B3LYP-D4/C-PCM gives the intermediate in the aqueous cleavage of the Si-B bond of SiH2(OH)-BH3⁻ (a cluster model of boron-doped silicon) by NH2O⁻ (3 further explicit waters, etchant at 1 mol/L, direct path with no adduct; at this point: with the bond whole) (remark: continuum solvation is poor at so high a charge) a Si–B distance to the leaving group of 2.466 Å.